DFT results

Ba4SrN2S2 [C2/m]
functional: r2SCAN
mean distance from Ba to its 3 nearest neighbours: 2.855 Å